First-principles data

Within r2SCAN+rVV10, the etch step *MoI2 + *I → MoI3(g) (the Mo is an adatom, and takes I from the terrace) on Mo(110) with 0.9 I per nm² on its terrace (1.12 nm² cell) is found to have a net Bader charge on the reacting I atom at the saddle point of -0.47 e.